InGa4As5 [I-4m2] by SevenNet-l3i5 (machine-learned potential) → modulus of rigidity (Hill average) 28.02 GPa, modulus of elasticity (Hill average) 72.23 GPa, c11 98.54 GPa, c12 30.58 GPa, c13 43.14 GPa, c33 82.97 GPa
Cd4S3Te [Cm] by PET-MAD-S 1.6 (machine-learned potential) → modulus of rigidity (Hill average) 14.40 GPa, modulus of elasticity (Hill average) 39.57 GPa, polycrystalline Poisson's ratio ν (Hill average) 0.374, longitudinal sound velocity vl (polycrystalline) 3.754 km/s, isotropic aggregate VS 1.685 km/s, ΘD (elastic) 187.3 K
Au3TaSeS3 [R3m] by HSE → modulus of rigidity (Hill average) 18.56 GPa, modulus of elasticity (Hill average) 47.16 GPa, ΔH_mix relative to Au3TaSe4 (P-43m) and Au3TaS4 (P-43m) -2.836 meV/atom, polycrystalline Poisson's ratio ν (Hill average) 0.270, longitudinal sound velocity vl (polycrystalline) 2.843 km/s, isotropic aggregate VS 1.595 km/s
ScIn2AlN4 [R3m] by GGA-PBEsol → modulus of rigidity (Hill average) 118.2 GPa, modulus of elasticity (Hill average) 297.2 GPa, c11 378.1 GPa, c12 133.0 GPa, c13 99.72 GPa
Cs2PdH6 [Fm-3m] by GGA-PBEsol → modulus of rigidity (Hill average) 5.55 GPa, modulus of elasticity (Hill average) 14.66 GPa, c11 20.86 GPa, c12 9.91 GPa, c44 5.61 GPa, polycrystalline Poisson's ratio ν (Hill average) 0.320
SnGeSi2O8 [Pm] by SevenNet-l3i5 (machine-learned potential) → modulus of rigidity (Hill average) 138.3 GPa, modulus of elasticity (Hill average) 346.7 GPa, polycrystalline Poisson's ratio ν (Hill average) 0.253
Co3Ru3Ni2Cu6 [Amm2] by SevenNet-0 (machine-learned potential) (remark: doubtful: it relaxed to a cell whose proportions differ from the given one's by over 8%) → modulus of rigidity (Hill average) 29.80 GPa, modulus of elasticity (Hill average) 84.19 GPa, highest phonon frequency at q = 0 for the cell used in the calculation 235.3 1/cm, ΔH_mix relative to Co3NiCu3 (I4mm) and Ru3NiCu3 (I4mm) 23.86 meV/atom, polycrystalline Poisson's ratio ν (Hill average) 0.412, longitudinal sound velocity vl (polycrystalline) 4.572 km/s
Co6Zn2CdSi3 [Cmmm] by SevenNet-0 (machine-learned potential) → modulus of rigidity (Hill average) 54.50 GPa, modulus of elasticity (Hill average) 149.5 GPa, highest phonon frequency at q = 0 for the cell used in the calculation 400.2 1/cm, ΔH_mix relative to Co2ZnSi (P4/mmm) and Co2CdSi (P4/mmm) 21.06 meV/atom, polycrystalline Poisson's ratio ν (Hill average) 0.371, longitudinal sound velocity vl (polycrystalline) 5.830 km/s